Computed values

## an adatom of Au on free-standing monolayer WSe2 (2H) under 4% biaxial tension
rev-vdW-DF2 results
remark: its spin or shape changed in this method; not checked against measurements
formation energy for charge state q = 0, with μ_Au from face-centered cubic Au: 2.48 eV